{"formula": "Ca4GeI4", "sg": "C2/m", "xc": "r2SCAN+rVV10 shifted to the HSE06 gap", "calculated onset–gap separation (E_onset − E_gap) [eV]": 0.13, "photon energy hν at the 10 per micron onset of direct absorption [eV]": 2.17, "direct absorption coefficient at 589 nm [per μm]": 7.9, "ideal solar cell efficiency for a 0.5 μm thick absorber with direct absorption only [%]": 27.0}
{"formula": "Pt2MoGe2Si", "sg": "Pmc2_1", "xc": "r²SCAN", "absorptive part of the interband relative permittivity at 3 eV": 17, "absorptive part of the interband relative permittivity at 5 eV": 14}
{"formula": "PbNiSe2O6", "sg": "Cmc2_1", "xc": "r2SCAN+U", "splitting between the top valence band and the next same-spin band [eV]": 0.00}
{"formula": "RhFe2", "sg": "Cmmm", "xc": "r²SCAN", "N(E_F) [per eV per atom]": 0.22}